Q: What does HSE06 give for Cd3ZnHg2S2Se4 (P1)?
A: The density is 6.093 g/cm³, the mean distance to the nearest neighbour is 2.513 Å, the lattice constant a is 7.327 Å, the lattice constant b is 7.338 Å, the lattice constant c is 7.339 Å and the mean distance from Zn to its 4 nearest neighbours is 2.460 Å.

Q: What does r²SCAN+SOC give for Ga3VNb4(101) surface (I4/mcm) (4.4 Å thick film)?
A: The calculated band gap is 0.00 eV.